Calculated properties

crystal	case	functional	remark	result
N at the Σ27 (115)[1-10] symmetric tilt grain boundary in fcc Cu	interstitial, 3.01 solute atoms per nm²	LAK + Landauer transport	the same calculation in r2SCAN missed its lab check on pure metals' clean boundaries; may depend on the cell's size; may not be converged	solute-induced increase in specific grain boundary resistance 0.261 fΩ m²; specific resistance 0.385 fΩ m²; ⟨R⟩, average electron reflection probability 30.2 %; area-normalised Landauer conductance, G/A 0.7855 ×10¹⁵ S/m²
amorphous oxide of Ga and Zn in the atomic ratio 5:1	O atom (of those within 4 Å) whose 1s level changes most at an O vacancy (charge 0)	r2SCAN ΔSCF	not checked against measurements; a learned potential made the glass; some sites include a lasting rearrangement of the glass	mean O 1s core-level binding-energy shift over 32 sites (relative to the O mean in the defect-free film) -0.38 eV; O 1s binding energy minus its mean over O atoms in the defect-free film, lowest of 32 sites -1.35 eV; highest O 1s core-level shift among 32 sites, relative to the mean O 1s binding energy of the defect-free film 0.45 eV; 1-sigma scatter of the oxygen 1s core-electron binding energy shift (ΔCEBE) across 32 sites 0.52 eV; mean O 1s binding energy of the 3 sites bound to 2 Ga minus that of all O atoms in the defect-free film -0.98 eV; average O 1s BE shift for the 14 sites with 2 Ga and 1 Zn nearest neighbors (vs. the O mean in the defect-free film) -0.29 eV